Calculated properties

Si2N2O, (110) film, about 9 Å thick, with As for the outermost N by PBE → calculated band gap 0.88 eV
MnCo(11-20) slab (P-6m2, no. 187), 3.7 Å thick by WC (remark: doubtful) → specific surface energy 4.03 J/m^2